Calculated properties

K3ScNb2O8 in P-3m1 by r2SCAN => ΔHf -2.8 eV atom⁻¹
InGa₅Sb₆ in R3, rhombohedral, ε_biax = -2% in the (0001) plane by PBEsol (remark: without LO-TO splitting) => highest phonon wavenumber at q = 0 (without LO–TO splitting) 228 cm^-1
KRbNaInF₆ in F4̄3m, cubic by DD-PBE0 => calculated E_gap 11.3 eV
Sc2AgF8 in C2/m by PET-MAD-S 1.6 (machine-learned potential) => softest optical mode frequency at q = 0 (negative if unstable) 74.74 cm^-1
Rh₃Pt₆ZnCd₂ in C2/m, monoclinic by vdW-DF2 => N(E) within ~0.4 eV of EF 1.007 states/eV per atom, energy of mixing ΔE_mix (reference states: RhPt₂Zn and RhPt₂Cd, both in space group Cmmm) 4.688 meV atom⁻¹
Ba2Ag3Ga in Pmm2 by HSE12 => K0 31 GPa
NiCo₄Pd in P2/m, monoclinic by optB88-vdW => net magnetic moment μ 1.3 μ_B/atom
CuGaSn in P4/nmm, tetragonal by HSE06 (remark: doubtful: it includes the strain energy of another functional's geometry) => ΔHf 0.0 eV atom⁻¹
In₂Al₂PSb₃ in R3m, rhombohedral, ε_biax = -3% in the (0001) plane by HSE06 => N(E) within ~0.2 eV of EF 0.025 states/eV per atom, energy difference ΔE with respect to the unstrained lattice 19.52 meV atom⁻¹, mean in-plane stress (negative in compression) -3.652 GPa
Al₄P₂AsSb in I4̄, tetragonal by LDA => average volume per atom 22 Å³ per atom
OsO2 in P42/mnm, +3.6% shear strain between [110] and [001] by HISS => calculated E_gap 0.0 eV
ScHOSe in P2₁/m, monoclinic by BLYP => direction-averaged optical dielectric constant 7.012, directionally averaged long-wavelength refractive index 2.648
TlInTi2O7 in C2 by r2SCAN => hole effective mass mh* harmonically averaged over directions 1.323 mₑ, maximum phonon frequency at Γ (simulation cell) 862.5 cm^-1, energy of mixing ΔE_mix (reference states: In₂Ti₂O₇ and Tl₂Ti₂O₇, both in space group C2/m) -0.946 meV atom⁻¹
Sc₆AlSn in P4/mmm, tetragonal by r2SCAN => calculated E_gap 0.0 eV
RuMoCN in Amm2, orthorhombic by PBEsol (remark: doubtful: the average over energy may be far from the value at the Fermi level itself, and can even change the other way) => N(E) within ~0.2 eV of EF 0.461 states/eV per atom
Hf2ScN in P63/mmc by PET-OMAD-S (machine-learned potential) => softest optical mode frequency at q = 0 (negative if unstable) 35.63 cm^-1
Cu3PS4 in P-43m by PBEsol => softest optical mode frequency at q = 0 (negative if unstable) 73.87 cm^-1
Sr₅BaO₆ in C2/m, monoclinic by HSE06+BSE => refractive index at 589 nm including excitonic effects 2.030
Mg₃ZnS₂Te₂ in Pmm2, orthorhombic by HSE06 => calculated lowest direct band-gap energy E_dir 2.697 eV
KAgAu₂Se₂ in C2/m, monoclinic by PBEsol => aggregate shear-wave velocity VS 1.069 km s⁻¹, θD from the mean sound velocity 117.9 K
Y₂PdPtAu₂Ag₂ in C222, orthorhombic by r2SCAN => N(E) within ~0.4 eV of EF 0.419 states/eV per atom, Voigt–Reuss–Hill shear modulus 34.48 GPa, Young's modulus (Voigt–Reuss–Hill average) 94.19 GPa, maximum phonon frequency at Γ (simulation cell) 197.3 cm^-1, energy of mixing ΔE_mix (reference states: YPdAuAg and YPtAuAg, both in space group I4̄m2) 0.800 meV atom⁻¹, ν_VRH 0.366
PtNi₅ in P6̄m2, hexagonal, ε_biax = +0.75% in the (0001) plane by PBEsol => softest optical mode frequency at q = 0 (negative if unstable) 55.26 cm^-1
In2Ga5P4As3 in Cm by PET-OMAD-S (machine-learned potential) => Voigt–Reuss–Hill shear modulus 36.64 GPa, Young's modulus (Voigt–Reuss–Hill average) 93.04 GPa, ν_VRH 0.270, empirical Vickers hardness estimate 5.532 GPa, longitudinal wave velocity of the polycrystalline aggregate 4.887 km s⁻¹, aggregate shear-wave velocity VS 2.744 km s⁻¹
VSn₂I₆ in C2/m, monoclinic by HSE06 => max. atomic spin moment ms 2.824 μB
Ta₂WTi in Fm3̄m, cubic by r2SCAN => electrical resistivity at 300 K 22 uOhm cm
Hg2Zn in P-3m1 by HSE06 => N(E) within ~0.2 eV of EF 0.295 states/eV per atom
Hf₃NiIr₂Cu₃Al₃ in Imm2, orthorhombic by HSE06 => N(E) within ~0.4 eV of EF 0.411 states/eV per atom, energy of mixing ΔE_mix (reference states: HfIrCuAl and HfNiCuAl, both in space group F4̄3m) 2.528 meV atom⁻¹
VWAuPt in Pmmm, orthorhombic by r2SCAN => average volume per atom 15 Å³ per atom
ScInCO in R3̄m, rhombohedral by MACE-MPA-0 (machine-learned potential) => elastic constant C44 27.90 GPa, ν_VRH 0.336, longitudinal wave velocity of the polycrystalline aggregate 5.855 km s⁻¹, aggregate shear-wave velocity VS 2.912 km s⁻¹, θD from the mean sound velocity 400.6 K
Rb₂TlInO₄ in P2/m, monoclinic by r2SCAN => average electron effective mass 0.31 mₑ
AuBi3O6 in P2/m by r2SCAN => average volume per atom 15 Å³ per atom
FePt₂Hg in P4/mmm, tetragonal by HSE06 => softest optical mode frequency at q = 0 (negative if unstable) 58.74 cm^-1